First-principles data

At the DFT (LDA) level, the (11-20) face of rhombohedral NaBiF4 (sodium bismuth tetrafluoride) in R-3m (8.0 Å film) shows a computed band gap of 4.3 eV.
At the WC level, half-Heusler TaFeSb (remark: doubtful: it includes the strain energy of another functional's geometry) shows an energy of formation of -0.2 eV/atom.
According to PET-OMat-S (machine-learned potential), orthorhombic InGaSb2 in Pmn21 has an energy of formation of -0.1 eV/atom.
According to PET-MAD-S 1.6 (machine-learned potential), trigonal HfZr2S6 (0001) in P-3m1 (8.7 Å film) has a surface energy of 0.7 J/m2.
At the HSE06@PBE level, a sheet of Ga2TeSe in P3m1 (3 layers) (remark: doubtful) shows an electron affinity of 4.1 eV.
According to DFT-HSE06, Cd2Zn2PbGeO8 in Pmm2 has a computed band gap of 1.5 eV.
According to DFT-PBE, Ag substituting for Au in Au in Cmcm (under +0.8% of biaxial strain in the (11-20) plane, 12.5% Ag) (remark: doubtful) has a lattice constant a of 2.872 Å and a change in volume per atom of 0.046 %.
According to DFT-r2SCAN, a neutral Sb-on-In antisite in zinc-blende InSb in F-43m (32-atom cell, Sb-rich) (remark: doubtful) has a defect formation energy of 1.2 eV.